First-principles data

Task: estimate the HSE06 result for oxygen-site hydrogen (5-fold site) in calcium tin oxide Ca2SnO4 [Pbam] (1 in 32).
Answer: computed maximum gap around the Fermi energy 4.356 eV and computed E_gap (HOMO-LUMO) 0.000 eV
Measurements on undoped Ca2SnO4 (Pbam) find a band gap of 5.05 eV.

Task: estimate the HSE06 result for silicon-site indium in MgZnSiO4 [C2/m] (1 in 4).
Answer: computed maximum gap around the Fermi energy 3.207 eV, computed E_gap (HOMO-LUMO) 0.588 eV, total magnetization of the cell 1 Bohr magnetons and maximum atom-resolved spin moment 0.355 Bohr magnetons